Relaxed structures from a DFT study of these cases:
- the sublimation Zn2(C6H19N4Si)2(Et)2(s) → Zn2(C6H19N4Si)2(Et)2(g) (C6H19N4Si has SMILES CN(C)[Si]([NH-])(N(C)C)N(C)C); molecular crystal
- the sublimation 1/2 Zn2(C6H19N4Si)2(Et)2(s) → ZnC8H24N4Si(g) (C6H19N4Si has SMILES CN(C)[Si]([NH-])(N(C)C)N(C)C); molecular crystal
- solid Zn2(C6H19N4Si)2(Et)2 (C6H19N4Si has SMILES CN(C)[Si]([NH-])(N(C)C)N(C)C); molecular crystal
- gaseous Zn2(C6H19N4Si)2(Et)2 (C6H19N4Si has SMILES CN(C)[Si]([NH-])(N(C)C)N(C)C)
- gaseous ZnC8H24N4Si, the monomer of Zn2(C6H19N4Si)2(Et)2 (C6H19N4Si has SMILES CN(C)[Si]([NH-])(N(C)C)N(C)C)

They can include metastable forms, forms that only their symmetry keeps from distorting, and reference structures, such as a clean host or a free molecule. Many lattices were held, and may come from another functional.

A free molecule (8 C, 24 H, 4 N, 1 Si and 1 Zn atoms), relaxed in rev-vdW-DF2:
38
pbc="F F F"
H -2.105 -1.978 -0.007
H -0.864 -0.952 -3.837
H -0.306 -2.613 -3.494
H -1.617 -1.885 -2.515
H 2.249 -0.359 -1.926
H 2.064 -1.617 -3.176
H 1.408 0.02 -3.459
H -1.561 1.299 -1.494
H -0.98 2.775 -0.667
H -0.008 2.043 -1.974
H 1.784 1.01 1.054
H 1.911 1.901 -0.485
H 0.976 2.591 0.869
H -1.307 3.22 1.893
H -0.813 2.198 3.251
H -2.062 3.437 3.484
H -3.633 2.172 1.945
H -3.155 1.161 3.304
H 1.692 -3.558 0.646
H 1.917 -2.78 -0.945
H 3.072 -2.457 0.383
H 2.185 -1.099 2.388
H 0.816 -2.242 2.511
H 0.508 -0.499 2.291
N -1.668 -1.06 0.001
N 0.303 -1.156 -2.074
N 0.016 0.981 -0.112
Zn -2.151 0.298 1.17
C -0.664 -1.677 -3.02
C 1.559 -0.761 -2.684
C -0.666 1.812 -1.111
C 1.23 1.647 0.355
C -1.683 2.679 2.776
C -2.768 1.659 2.4
C 2.003 -2.621 0.138
C 1.173 -1.326 1.996
N 1.19 -1.493 0.553
Si -0.044 -0.771 -0.429
